Calculated properties

wurtzite AlN (P6<sub>3</sub>mc, no. 186), substitutional lithium impurity at the aluminum site, net magnetization 1 μB (q = -1), 0 μB (q = -2) by DD-r²SCAN (remark: such barriers missed their lab check, and real ones can be far lower) => Marcus barrier for hole capture in charge state -2 0.56 eV
BiSbTe<sub>3</sub> (P2/m, no. 10), substitutional copper impurity at the bismuth site, ordered alloy by DD-RSH-CAM (remark: a further charge may be stable; this method missed its lab check) => most positive thermodynamically stable charge state 0.00 e, lowest stable charge state q -2 e
amorphous gallium-zinc oxide (1:1 Ga:Zn), O atom (bonded to 1 Ga and 2 Zn; 3.49 Å from the defect) at an O vacancy (charge +2; the missing O was bonded to 2 Ga and 1 Zn; nearest metals Ga at 3.0 Å, Zn at 3.0 Å, Ga at 3.0 Å, Ga at 3.0 Å and Ga at 3.7 Å) by r2SCAN (remark: such values missed their lab check; a learned potential made the glass; includes a lasting rearrangement of the glass) => ¹⁷O NMR quadrupolar coupling parameter C_Q 5.57 MHz, electric field gradient asymmetry parameter 0.40
BSG dielectric containing four boron atoms per 15 silicon atoms (represented by Si<sub>30</sub>B<sub>8</sub>O<sub>72</sub>), one CO2 molecule, at one cell's bottleneck, in a ring of 8 Si, 2 B and 10 O atoms, centred 1.78 Å from the nearest atom of the undisturbed glass, closest contact C to O 2.39 Å, at the transition state by r²SCAN+rVV10 (remark: the glass is a bond-switching model) => net molecular charge (Bader) -0.03 e, r<sub>max</sub> (longest bond in the molecule) 1.171 Å, largest shift in position of a host atom 0.81 Å, host strain energy 0.66 eV
NH<sub>3</sub>* → NH<sub>2</sub>* + H* on acac-precovered Mo(110) (2.3 acac/nm²), 1.75 nm² cell, acac: acetylacetonate by optB88-vdW//rev-vdW-DF2 (remark: the same calculation in rev-vdW-DF2 missed its lab check on clean surfaces' barriers; the layer rearranges into a lower form than its reference; the layer has a lower arrangement that the search missed) => reverse activation barrier from the separately adsorbed products 1.54 eV
amorphous form of Ga<sub>2</sub>O<sub>3</sub>, Ga atom (bonded to 4 O at 1.82 to 1.89 Å), undefected host, quenched structure no. 5 by r2SCAN (remark: such values missed their lab check; a learned potential made the glass) => gallium-71 quadrupolar coupling C_Q 18.7 MHz, electric field gradient asymmetry parameter 0.26
hexagonal La<sub>2</sub>O<sub>3</sub>, substitutional nitrogen impurity at the oxygen site, spin-polarized, total moment 1 μB at charge state +6 and 0 μB at charge state +5, not the lowest-energy structure but a metastable one at charge state +5 by DD-r²SCAN (remark: it has rearranged away from the named sites; one charge is never the lowest (negative U); an unsure charge correction; such values missed their lab check) => photon energy of vertical emission on electron capture at charge +6, if radiative 3.43 eV
gaseous Zr(NEt2)2, name: bis(diethylamido)zirconium by G0W0@ωB97X-D3(BJ)//ωB97X-D3(BJ) (remark: not checked against measurements; a ground state's spin is unsure; spin-contaminated) => electron binding energy of occupied level 13, numbered downward from the highest with degenerate levels taken together 14.6 eV, electron binding energy of occupied level 14, numbered downward from the highest with degenerate levels taken together 15.5 eV, electron binding energy of occupied level 15, numbered downward from the highest with degenerate levels taken together 15.9 eV, electron binding energy of occupied level 16, numbered downward from the highest with degenerate levels taken together 16.2 eV, electron binding energy of occupied level 17, numbered downward from the highest with degenerate levels taken together 18.6 eV, electron binding energy of occupied level 18, numbered downward from the highest with degenerate levels taken together 18.8 eV
2H polytype of MoTe<sub>2</sub> (P63/mmc) with vanadium replacing 12.5% of the molybdenum (1.6×10²¹ dopant atoms per cm³), neutral dopants periodically arranged in the layered bulk, cell fixed to the undoped r2SCAN+rVV10 one, spin-orbit interaction omitted by LAK on r²SCAN+rVV10 geometries (remark: not checked against measurements; its carriers are neither clearly free nor bound) => energy of the K conduction-band valley above the conduction-band minimum (undoped host) 0.171 eV, shift on doping of the K conduction valley relative to the conduction band minimum -0.008 eV, depth of the valence valley at K below the valence band edge in the undoped host 0.025 eV
CuAl2 (I4/mcm), free-standing 1.12 nm thick (101) film, 18 atomic layers, both faces Al-terminated and cut 0.34 Å above the next Cu layer, with 4.3 F atoms/nm² adsorbed in an ordered layer on the top face, 300 K, current along [010] by r2SCAN (remark: not checked against measurements) => ballistic conductance per unit width G/W 7.02 G₀/nm, specific ballistic conductance G<sub>b</sub>/A 0.484 ×10¹⁵ S/m², (G<sub>bal</sub>/A)/(G<sub>bal</sub>/A)_bulk 0.521, electrical conductivity normalized to the bulk value for the same constant relaxation time 0.316
GaAlAs<sub>2</sub> (space group P-4m2) in which C replaces 3.12% of the As atoms (6.8×10²⁰ cm⁻³), periodically doped ordered alloy, neutral impurities, r2SCAN cell parameters from before doping, excluding SOC by LAK on r²SCAN geometries (remark: the same calculation in HSE06 missed its lab check) => Moss–Burstein shift from rigid-band doping of the pure host to the same hole concentration 0.220 eV, rigid-band optical mass of the undoped host at the same hole density 0.498 m_0, unscreened plasma frequency ħω_p (rigid-band model of the undoped host, same hole density) 1.38 eV
[Ir(C<sub>3</sub>H<sub>4</sub>N<sub>2</sub>)(OH)(H<sub>2</sub>O)<sub>4</sub>]²⁺(aq), octahedral, singlet, ligand bound by 1 ring N, protonated at ring N; ligand, in any protonation state: imidazole by ωB97M-V/SMD//B3LYP-D4 with no outer waters => highest occupied orbital eigenvalue ε<sub>H</sub> -9.150 eV, LUMO energy (may be a diffuse state) 0.392 eV, continuum solvation energy -881.7 kJ mol⁻¹, molecular dipole moment referenced to the center of mass 8.12 D